Calculated properties

Within r2SCAN, Zn2IrMn in #225 is found to have an electronic density of states N(EF) with SO coupling of 0.26 per eV per atom and a cohesive energy per atom with spin-orbit coupling (SOC) of 3.45 eV per atom.
VInNa2Br6 in #1 was studied in r2SCAN+U+rVV10, where its occupied Br 4p band center relative to the valence band maximum equals -2.62 eV.
Within r2SCAN, CuZrHf in #123 is found to have an intraband plasma frequency of 3.39 eV, an rms band velocity at the Fermi level of 4.20 ×10⁵ m/s, an electrical resistivity times electron MFP of 19.1 ×10⁻¹⁶ Ω m², a lowest plasma frequency ωp of 2.79 eV, a Drude plasma energy (maximum over directions) of 3.65 eV and a ρ0λ along the best axis of 15.9 ×10⁻¹⁶ Ω m².
HoH2 in Fm-3m was studied in r2SCAN, where its C11 equals 146 GPa, its C12 equals 63.6 GPa and its C44 equals 79.4 GPa.
Within r2SCAN, Hf5Ru4Cu in P4/mmm is found to have a shear modulus of elasticity of 93.5 GPa, a Young's modulus of 241 GPa, a Poisson ratio (ν) of 0.29, a ρ of 13.4 g cm⁻³, a bulk modulus (K) of 189 GPa and a universal anisotropy factor AU of 0.17.
AlFe3Ti2 in #194 was studied in r2SCAN, where its occupation n_3d per Ti atom equals 2.9, its EF-referenced center of mass of the occupied Ti 3d partial DOS equals -1.71 eV, its occupation n_3d per Fe atom equals 6.8, its EF-referenced center of mass of the occupied Fe 3d partial DOS equals -2.35 eV, its occupation n_3p per Al atom equals 2.7 and its EF-referenced center of mass of the occupied Al 3p partial DOS equals -3.07 eV.
Within r2SCAN, Cr3Cu2SbS8 in #166 is found to have a minimum Cu–S interatomic distance of 2.27 Å, a minimum Cr–S interatomic distance of 2.41 Å and a minimum Sb–S interatomic distance of 2.53 Å.
C15H12N4O4S in #2 was studied in r2SCAN+rVV10, where its hole effective mass mh* at 25° from the (100) normal equals 21 m_e and its hole mass along an axis tilted 7° from [1−10] equals 40 m_e.
Within r2SCAN+rVV10, In3P in R-3m is found to have a compression modulus of 52 GPa.
SnGaPdIrSr in #129 was studied in r2SCAN, where its Re εr at 633 nm wavelength equals -5.3 and its imaginary part of the dielectric constant at a wavelength of 633 nm equals 16.
Co2Mn3CrP6O24 in #1 was studied in r2SCAN+U, where its hole effective density of states (Nv) at 300 K equals 1.2e+20 per cm³, its valence-band separation Ev1 − Ev2 within the VBM spin channel equals 0.82 eV and its absolute VBM↑–VBM↓ separation equals 0.26 eV.
Within HSE06, CeAgK2Cl8 in #2 is found to have a largest sphere-integrated Ag moment magnitude of 0.41 μ_B and a largest sphere-integrated Cl moment magnitude of 0.13 μ_B.
Within r2SCAN, Ag3PF6Br2 in #12 is found to have a Pugh's ratio B/G of 3.36, a longitudinal wave velocity of 2.53 km/s, a transverse speed of sound of 1.17 km/s, a mean sound speed of 1.32 km/s, a Debye temperature TD of 151 K and a minimum phonon thermal conductivity of 0.40 W/m-K.
Within r2SCAN, SnAuCe in #186 is found to have a C11 of 148 GPa, a C12 of 68.9 GPa, a C13 of 49.8 GPa, a C33 of 89.7 GPa and a C44 of 53.0 GPa.
Within r2SCAN+rVV10, AlSBr in #12 is found to have an EFG tensor eigenvalue Vzz for Al of -1.48 ×10²¹ V/m², an Al-site field-gradient asymmetry parameter of 0.99, an absolute value of the nuclear quadrupole coupling constant of aluminum of 5.24 MHz, a maximum aluminum nuclear quadrupole resonance (NQR) frequency of 1.39 MHz, an EFG tensor eigenvalue Vzz for S of -3.81 ×10²¹ V/m² and a S-site field-gradient asymmetry parameter of 0.92.
Within r2SCAN, Al3La3Ge2 in #63 is found to have a C44 of 33.4 GPa, a C55 of 54.8 GPa and a C66 of 46.7 GPa.
Within r2SCAN, AuCu2AsSe4 in #121 is found to have a minimum Cu–Se interatomic distance of 2.39 Å, a minimum As–Se interatomic distance of 2.44 Å and a minimum Au–Se interatomic distance of 2.59 Å.
Sn3Au4MgBa2 in #115 was studied in r2SCAN, where its mean Bader basin volume V_Bader of Ba equals 27.2 Å3, its mean Bader basin volume V_Bader of Mg equals 8.0 Å3, its mean Bader basin volume V_Bader of Au equals 30.6 Å3 and its mean Bader basin volume V_Bader of Sn equals 24.7 Å3.
Within HSE06, Au6ZnSn2 in Cmmm is found to have a computed VBM–CBM gap of 0.00 eV.
Within r2SCAN, SrBiB2O6 in #15 is found to have a 400–700 nm absorption cross section per volume of a sphere in water in the small-particle limit of 10 μm²/μm³ and a 700–1350 nm absorption cross section per volume of a sphere in water in the small-particle limit of 9.2 μm²/μm³.
NaRbPH in #156 was studied in r2SCAN+rVV10 shifted to the HSE06 gap, where its refractive index n (λ → ∞) equals 2.08, its optical permittivity ε_opt equals 4.33, its real refractive index (589 nm) equals 2.38, its birefringence Δn at long wavelengths equals 0.079, its double refraction for 589 nm light equals 0.304 and its optical absorption edge at 1 μm⁻¹ (direct transitions only) equals 2.17 eV.
Within HSE06, Ir2InO6 in #11 is found to have a computed VBM–CBM gap of 0.63 eV.
Within r2SCAN+U, KV(SO4)2 in R-3 is found to have an electron effective mass in the ab plane of 7.4 m_e.
Li2C6H4O8S2·2H2O in P-1 was studied in r2SCAN+rVV10, where its absolute value of the nuclear quadrupole coupling constant of sulfur equals 2.64 MHz and its maximum sulfur nuclear quadrupole resonance (NQR) frequency equals 1.43 MHz.